Within Meep, on r2SCAN, Ti2CN (space group R-3m, No. 166) (gap: HSE06, wavelength: 220, period: 114, width: 34, height: 171) is found to have a polarization contrast ratio of the wire grid at a wavelength of 220 nm of 28.1 dB and a transmittance of the wire-grid polarizer at 220 nm of 30 %.